Calculated properties

Crystal, Symmetry, Functional, Shear modulus μ [GPa], Young's modulus (Y) [GPa], experimental value
α-Bi2Sn2O7, No. 9, DFT-r2SCAN, 61, 156, -
triclinic Ni2Si4O11, No. 1, r2SCAN+U, 24, 58, -
orthorhombic MnRhB2, No. 38, DFT-r2SCAN, 124, 316, -
A15 Ta, -, DFT-r2SCAN, 70, 189, "Ta (Im-3m): shear modulus 70 GPa, Young's modulus 190 GPa (wire, 0.08 mm diameter)"
rhombohedral Ti2TaNbC4, No. 166, DFT-r2SCAN, 217, 523, -
rhombohedral PbGd15O24, No. 148, DFT-r2SCAN, 56, 148, -
monoclinic LiCuSnS3, No. 9, DFT-r2SCAN, 22, 57, -
rhombohedral LiMoO3, No. 161, DFT-r2SCAN, 101, 244, -
Li3Ca2PN4, P-3m1, DFT-r2SCAN, 74, 174, -
orthorhombic Mg4SnAs4, No. 62, r2SCAN+rVV10, 24, 62, -
cubic Ti4Co7Ge4, No. 215, DFT-r2SCAN, 94, 242, -
orthorhombic Nb4C3, No. 65, DFT-r2SCAN, 153, 384, -
RbCuTe, P213, DFT-PBEsol, 10, 26, -
hexagonal BaZnSi, No. 194, DFT-r2SCAN, 35, 84, -
monoclinic Hf5O2N5, No. 12, DFT-r2SCAN, 144, 364, -
cubic Na4YSb3Te8, No. 212, DFT-r2SCAN, 20, 50, -
Cr4C3N, Fmm2, DFT-r2SCAN, 285, 681, -
cubic SrTiO3, No. 221, r2SCAN+U+rVV10, 125, 308, "shear modulus 116.78 GPa (perovskite, cubic, 298 K, Hill average of single-crystal constants, ultrasonic pulse), Young's modulus 267 GPa"
orthorhombic Y3OsC, No. 63, DFT-PBEsol, 36, 96, -
orthorhombic LuBiO4, No. 65, r2SCAN+rVV10, 72, 189, -
monoclinic As2Se3, No. 12, r2SCAN+D4, 19, 46, "As2Se3 (amorphous): shear modulus 6.87 GPa (glass, listed for glass transition range); As2Se3 (amorphous, glass): Young's modulus 18.3 GPa"
triclinic CsPd14AgBS2, No. 1, DFT-r2SCAN, 26, 69, -
tetragonal KTi4SiO2Te2, No. 123, DFT-r2SCAN, 31, 81, -
monoclinic K2BeSiS4, No. 5, DFT-r2SCAN, 11, 28, -